DFT results

Ba2MoO6Sr [Fm-3m, no. 225] / r2SCAN / shear modulus (Hill average): 41.54 GPa / Young's modulus (Hill average): 111.2 GPa / elastic constant C11: 238.5 GPa / elastic constant C12: 53.05 GPa / elastic constant C44: 22.61 GPa
C2I4O2Pt2 [C2/c], -2.25% biaxial strain in the (001) plane / HSE06+D3(BJ) (remark: doubtful) / hole mass (harmonic mean over directions): 2.100 m_e
Cl4HNa5 [I4/mmm, no. 139] / G0W0+BSE / binding energy of the lowest direct exciton: 1.478 eV / energy of the lowest bright exciton: 5.955 eV / refractive index at 589 nm with excitons: 1.657
FeH6LiNa2 [P-3m1, no. 164], parallel spin alignment / MS-PBEl / volume: 11.2 Å³ per atom
CW2 [Pnma, no. 62] / AM05 / density of states within about 0.4 eV of the Fermi level: 0.458 states/eV per atom
La2SbSe [Fd-3m, no. 227] / PET-MAD-S 1.6 (machine-learned potential) / volume: 31.7 Å³ per atom
F4NiSr [Cmcm, no. 63] / WC / calculated band gap: 0.74 eV
Co8MoNb2W [P3m1, no. 156] / BEEF-vdW (remark: doubtful: a missing or small moment may come from starting with too little spin, or none) / volume: 12.4 Å³ per atom
Ge2Nb2Ti [P4/mbm, no. 127] / PET-OMat-S (machine-learned potential) / shear modulus (Hill average): 94.03 GPa / Young's modulus (Hill average): 237.0 GPa / elastic constant C11: 276.1 GPa / elastic constant C12: 110.9 GPa / elastic constant C13: 110.7 GPa / elastic constant C33: 266.1 GPa
Pt5S8Se2 [P-3m1, no. 164], pressurized to 2 GPa / rev-vdW-DF2 / volume: 17.7 Å³ per atom
As2B2In3Sb3 [Cm, no. 8] / vdW-DF2 (remark: doubtful: it includes the strain energy of another functional's geometry) / formation energy: 0.31 eV per atom
CuO2Zn [P3m1, no. 156] / SOGGA / volume: 11.5 Å³ per atom
In2Ga3P4Sb [Cm] / PET-MAD-S 1.6 (machine-learned potential) / bulk modulus: 66 GPa
Cu3S3TeV [R3m, no. 160] / OFR2 / volume: 20.3 Å³ per atom
CsNbO3 [R3m] / r2SCAN+D3(BJ)-ATM / formation energy: -2.59 eV per atom
C2TaW2 [R-3m, no. 166] / optPBE-vdW / volume: 12.2 Å³ per atom
Ag9Al5Si [R3, no. 146] / HSE06 / formation energy: 0.04 eV per atom
Ni2Sc3Zn [P4/mmm, no. 123] / HSE06 / density of states within about 0.2 eV of the Fermi level: 0.364 states/eV per atom
Ga2Y [I41/amd, no. 141] / PBEsol / density of states within about 0.2 eV of the Fermi level: 0.475 states/eV per atom / shear modulus (Hill average): 53.44 GPa / Young's modulus (Hill average): 132.4 GPa / elastic constant C11: 128.2 GPa / elastic constant C12: 66.17 GPa / elastic constant C13: 45.78 GPa
Co7Ge [Fm-3m, no. 225] / PBEsol / formation energy: -0.01 eV per atom
Bi3Se4 [R-3m, no. 166], pressurized to 1.5 GPa / LDA / density of states within about 0.2 eV of the Fermi level: 0.394 states/eV per atom
As2CuIrLa2O2 [P-4m2, no. 115], biaxial ε_∥ = -1.5%, (001) plane / r2SCAN / strain normal to the (001) plane: 1.933 %
Mn4TiW [F-43m, no. 216] / MACE-MPA-0 (machine-learned potential) / longitudinal speed of sound in a polycrystal: 5.374 km/s / transverse speed of sound in a polycrystal: 2.522 km/s / elastic Debye temperature: 362.9 K
Ge2Sn3 [Cm, no. 8] / PBEsol / density of states within about 0.2 eV of the Fermi level: 0.436 states/eV per atom